Computed values

| Formula | Case | Functional | Remark | Result |
|---|---|---|---|---|
| amorphous phase of In-Ga-Zn-O with 2:3:1 cation stoichiometry | Ga atom (bonded to 4 O; 3.57 Å from the defect) at an O vacancy holding two H (charge 0; as two H on metals; the missing O was bonded to 1 In, 2 Ga and 1 Zn; nearest metals Ga at 2.0 Å, Ga at 2.2 Å, In at 2.3 Å, Zn at 2.8 Å and Ga at 3.4 Å) | HSE06 on r2SCAN geometries | such values missed their lab check; a learned potential made the glass | ⁷¹Ga C_Q -8.9 MHz |
| a-Ga-Zn-O (cation ratio Ga:Zn = 5:1) | Ga atom (bonded to 5 O at 1.87 to 2.23 Å), pristine structure from quench run 6 | r2SCAN with semicore states | such values missed their lab check; a learned potential made the glass | ⁷¹Ga C_Q -12.0 MHz |
| a-In-Ga-O (cation ratio In:Ga = 1:5) | Ga atom (bonded to 5 O; 3.70 Å from the defect) at an O vacancy holding one H (charge +1; as H on metal; the missing O was bonded to 3 Ga; nearest metals Ga at 1.9 Å, Ga at 2.1 Å, Ga at 2.4 Å, Ga at 3.4 Å and Ga at 3.6 Å) | LAK on r2SCAN geometries | such values missed their lab check; a learned potential made the glass; includes a lasting rearrangement of the glass | ⁷¹Ga C_Q -12.5 MHz |
| amorphous phase of In-Ga-Zn-O with 1:4:1 cation stoichiometry | Ga atom (bonded to 4 O at 1.81 to 1.89 Å), pristine structure from quench run 4 | r2SCAN with semicore states | such values missed their lab check; a learned potential made the glass | ⁷¹Ga C_Q 20.6 MHz |
| a-In-Ga-O (cation ratio In:Ga = 1:2) | Ga atom (bonded to 4 O at 1.84 to 1.92 Å), pristine structure from quench run 3 | r2SCAN with semicore states | such values missed their lab check; a learned potential made the glass | ⁷¹Ga C_Q -16.1 MHz |
| amorphous Ga2O3 | Ga atom (bonded to 5 O; 3.78 Å from the defect) at interstitial H (charge -1; as a hydroxyl; nearest metals Ga at 2.4 Å, Ga at 2.5 Å, Ga at 2.7 Å, Ga at 2.7 Å and Ga at 2.8 Å) | r²SCAN | such values missed their lab check; a learned potential made the glass; metals trap two of the electrons; the sign means little, as η is near 1 | ⁷¹Ga C_Q -21.8 MHz; EFG asymmetry parameter η 0.99 |
| a-Ga-Zn-O (cation ratio Ga:Zn = 2:1) | Ga atom (bonded to 4 O; 3.12 Å from the defect) at an O vacancy (charge +2; the missing O was bonded to 3 Ga; nearest metals Ga at 2.0 Å, Ga at 2.5 Å, Ga at 3.1 Å, Ga at 3.5 Å and Ga at 3.5 Å) | HSE06 on r2SCAN geometries | such values missed their lab check; a learned potential made the glass | ⁷¹Ga C_Q 24.5 MHz |
| a-Ga-Zn-O (cation ratio Ga:Zn = 1:1) | Ga atom (bonded to 4 O; 2.93 Å from the defect) at an O vacancy holding two H (charge +2; as one H on metal and a hydroxyl; the missing O was bonded to 2 Ga and 1 Zn; nearest metals Ga at 1.7 Å, Ga at 1.9 Å, Zn at 2.3 Å, Zn at 2.7 Å and Ga at 3.4 Å) | r²SCAN | such values missed their lab check; a learned potential made the glass | ⁷¹Ga C_Q 20.4 MHz; EFG asymmetry parameter η 0.69 |
| amorphous phase of In-Ga-Zn-O with 3:2:1 cation stoichiometry | Ga atom (bonded to 4 O; 2.65 Å from the defect) at an O vacancy holding one H (charge -1; as H on metal; the missing O was bonded to 1 In, 2 Ga and 1 Zn; nearest metals Ga at 1.8 Å, Ga at 2.2 Å, In at 2.5 Å, Ga at 3.0 Å and Zn at 3.2 Å) | LAK on r2SCAN geometries | such values missed their lab check; a learned potential made the glass; it may ionize in a larger cell; metals trap two of the electrons, and in HSE06 such forms are almost never as stable as charge +1; includes a lasting rearrangement of the glass | ⁷¹Ga C_Q 8.5 MHz |